Computed values

r²SCAN ΔSCF on r²SCAN+rVV10 geometries predicts that a Si atom (in C8H24GeO2SbSi2; bonded to 3 C and Sb; one of 2 alike) of the adsorbed product of the step O-Ge(OMe)3* + Sb(SiMe3)3 → O-Ge(OMe)2(Sb(SiMe3)2)* + SiMe3(OMe) (earlier: Ge(OMe)4 binds at O-H and loses OMe as MeOH) on α-cristobalite SiO2(101) with 4.9 single silanols per nm² (coverage 0.61 per nm²) (remark: not checked against measurements; the product may have lower forms) has an initial-state part of the Si 2p3/2 shift (relative to Si bonded to 3 C and Sb in gaseous Sb(SiMe3)3) of 1.02 eV.
r²SCAN ΔSCF on r²SCAN+rVV10 geometries predicts that a Si atom (in SiH2; bonded to 2 H, and to 2 O of the surface) of reacted SiH2Cl2 (split into SiH2 (on O) and 2 × Cl (on La)) on hydroxylated hexagonal La2O3(0001), with 10.0 OH per nm² (coverage 0.83 per nm²) (remark: not checked against measurements; one of several forms of this termination; the surface is metastable, as it has a lower form; other products may be lower) has an initial-state contribution to the Si 2p3/2 core-level shift relative to Si bonded to 2 H and 2 Cl in gas-phase SiH₂Cl₂ of -1.68 eV.
r²SCAN ΔSCF on r²SCAN+rVV10 geometries predicts that a Si atom (in a molecule with no bond to the surface; bonded to C and 3 Cl) of intact adsorbed Si(nPr)Cl3 on bare Cu(111) (coverage 1.14 per nm²) (remark: not checked against measurements; at best metastable, as a reacted form is lower) has an initial-state part of the Si 2p3/2 shift (relative to Si bonded to C and 3 Cl in gaseous Si(nPr)Cl3, after adding the adsorbate-free surface's work function) of 0.72 eV.